Task: estimate the PBEsol result for neutral V_{Ti} in ordered Zr0.5Ti0.5N (Pmmn) (32 atoms per supercell).
Answer: average outward displacement of the defect's nearest neighbors 0.069 Å and displacement d_max of the most displaced host atom 0.092 Å

Task: estimate the PBE result for neutral V_{N} (site 6 of 6) in In2AlN3 (P3m1) (48 atoms per supercell).
Answer: average outward displacement of the defect's nearest neighbors 0.069 Å and displacement d_max of the most displaced host atom 0.300 Å

Q: What does PBE give for neutral V_{O} (site 1 of 3) in α-bismuth triborate (30 atoms per supercell)?
A: The average outward displacement of the defect's nearest neighbors is -0.294 Å and the displacement d_max of the most displaced host atom is 0.374 Å.

Q: What does PBE give for neutral V_{O} (site 2 of 2) in Mg2ZnO3 (Immm) (30 atoms per supercell)?
A: The average outward displacement of the defect's nearest neighbors is -0.045 Å and the displacement d_max of the most displaced host atom is 0.270 Å.

Q: What does PBEsol give for neutral V_{Co} in RhCo (P-6m2) (+2% biaxial strain in the (0001) plane, 36-atom supercell)?
A: The average outward displacement of the defect's nearest neighbors is 0.004 Å and the displacement d_max of the most displaced host atom is 0.064 Å.

Q: What does PBEsol give for neutral V_{Zr} in ordered Zr0.5Ti0.5S2 (P21/m) (24 atoms per supercell)?
A: The average outward displacement of the defect's nearest neighbors is -0.239 Å and the displacement d_max of the most displaced host atom is 1.331 Å.

Q: What does PBEsol give for neutral Nb_{Ta} in TaNb2CN2 (P-6m2) (+1.5% biaxial strain in the (0001) plane of the ordered structure, 24-atom supercell)?
A: The average outward displacement of the defect's nearest neighbors is 0.011 Å and the displacement d_max of the most displaced host atom is 0.012 Å.

Q: What does PBEsol give for neutral V_{Ge} (site 3 of 4) in ordered Si0.375Ge0.625 (Pmm2) (biaxial ε_∥ = +0.75% in (100) ({110} in cubic indices), 32 atoms/cell)?
A: The average outward displacement of the defect's nearest neighbors is -0.353 Å and the displacement d_max of the most displaced host atom is 0.468 Å.